Within PET-OMat-S (machine-learned potential), a two-dimensional structure of SnZnPCl is found to have a formation energy of -0.22 eV per atom.